BAl2N3 (#9) by PET-OMat-S (machine-learned potential) -> volume 8.9 Å³/atom
ordered In0.6Ga0.4P0.6As0.4 (#44), -1% isotropic strain within the (001) plane by HSE06 hybrid DFT (remark: without LO-TO splitting) -> top optical phonon 356 cm-1
ordered Cs0.5K0.5CuCdS2 (#35) by BEEF-vdW (remark: doubtful) -> hole mass (harmonic mean over directions) 1.444 m_e
Ti5Ir3 (#123) by SCAN+rVV10 -> density of states within about 0.2 eV of the Fermi level 0.579 states/eV per atom
SrHfO3 (#63), +2% isotropic strain within the (001) plane by PET-MAD-S 1.6+D3(BJ) (machine-learned potential) -> volume 13.9 Å³/atom
ordered In0.25Ga0.75As0.25Sb0.75 (#8), pressurized to 6 GPa by GGA-PBEsol -> lowest optical phonon at the zone centre (negative if imaginary) 42.03 cm⁻¹
In2PSb (I-42d) by GGA-PBEsol (remark: without LO-TO splitting) -> top optical phonon 307 cm-1
Cs2TiSe3 (#63), in the unit cell of Cs2ZrSe3 by r2SCAN meta-GGA (remark: without LO-TO splitting) -> top optical phonon 352 cm-1
CsCoO2 (#129) by PBEsol+DMFT (remark: not the ground state) -> largest lasting moment of a d shell in the paramagnet 3.683 μB, largest instantaneous moment of a d shell 3.719 μB
CdBe3S3Se (#25) by PBEsol+D3(BJ)-ATM -> mean electron mass 0.38 m_e
ordered Mg0.5Zn0.25Cd0.25Se (#8), +2% isotropic strain within the (010) plane by LDA+U -> calculated smallest direct gap 1.224 eV
Ir2InPb (#123) by GGA-PBEsol -> calculated band gap 0.00 eV